Simulation summary

Calculations on cadmium germanium nitride (I-42d) with DFT-r2SCAN (remark: without LO-TO splitting) yield a maximum zone-center phonon frequency (no LO-TO splitting) of 785 cm-1.